Calculated properties

amorphous InGaZnO4 of low density (5.53 g/cm³), O atom (bonded to 2 In and 1 Ga; 3.28 Å from the defect) at an O vacancy (charge 0; the missing O was bonded to 1 In, 1 Ga and 1 Zn; nearest metals Ga at 1.5 Å, Zn at 1.7 Å, In at 2.1 Å, Ga at 2.8 Å and Ga at 3.3 Å) by r2SCAN meta-GGA (remark: not checked against measurements; a learned potential made the glass; with the core hole its sign may differ) -> initial-state O 1s binding energy relative to the average for oxygen in the defect-free film 0.29 eV, O 1s binding energy shift without final-state effects, relative to the same atom in the absence of the defect 0.10 eV